the gas-phase oxidative addition Ir(acac)(CO) + HI → IrH(acac)I(CO), acac: acetylacetonate; ωB97M-V//ωB97X-D3(BJ) (remark: this method missed its lab check on transition metals' reaction enthalpies); ΔH_r(T = 298 K) -236.5 kJ/mol; Δ_rG(100 °C, 1 bar) -181.3 kJ/mol; Δ_rG(200 °C, 1 bar) -166.1 kJ/mol; Δ_rG(300 °C, 1 bar) -150.8 kJ/mol; Δ_rG(400 °C, 1 bar) -135.6 kJ/mol
gas-phase reaction Pt(acac)2 → Pt(acac)(CH3) + CH3C(O)CHCO, acac: acetylacetonate; ωB97M-V//PBE0-D3(BJ) (remark: not checked against measurements); ΔH_r(T = 298 K) 303.6 kJ/mol
gas-phase reaction WO2Br2 → WOBr2 + O; optB88-vdW//PBE0-D3(BJ) (remark: not checked against measurements; a ground state's spin is unsure); ΔH_r(T = 298 K) 730.7 kJ/mol
gas-phase reaction GaMe2(OiPr) + HF → GaMeF(OiPr) + CH4; PBE0-D3(BJ); 298 K reaction enthalpy -101.7 kJ/mol; reaction entropy at 298 K and 1 bar -17 J/(mol K)
gas-phase reaction Al(CH3CH(CH2)CH3)2I → Al(CH3CH(CH2)CH3)(CH3CHCH2)I + CH3; CCSD(T)//PBE0-D3(BJ) (remark: not checked against measurements); ΔH_r(T = 298 K) 324.1 kJ/mol
gas-phase reaction AsH2(SiH3) → AsH + SiH4; ωB97M(2)//PBE0-D3(BJ) (remark: not checked against measurements); 298 K reaction enthalpy 181.4 kJ/mol
gas-phase reaction HfCpCl3 + cyclo[OSiH2OSiH2] → Hf(OSiH2OSiH2(cyclo[CHCHCHCHCH]))Cl3, second reactant: a molecular model of a siloxane ring of two Si; surface modeled: silica; PW6B95-D3(BJ)//ωB97X-D3(BJ) (remark: not checked against measurements); ΔH_r(T = 298 K) -39.2 kJ/mol
gas-phase protolysis Co(tmeda)Cl2 + N2H4 → Co(NH2NH)(tmeda)Cl + HCl, tmeda: tetramethylethylenediamine; ωB97M-V//ωB97X-D3(BJ) (remark: this method missed its lab check on transition metals' reaction enthalpies); ΔH_r(T = 298 K) 124.3 kJ/mol; Δ_rG(100 °C, 1 bar) 130.4 kJ/mol; Δ_rG(200 °C, 1 bar) 131.8 kJ/mol; Δ_rG(300 °C, 1 bar) 133.0 kJ/mol; Δ_rG(400 °C, 1 bar) 134.0 kJ/mol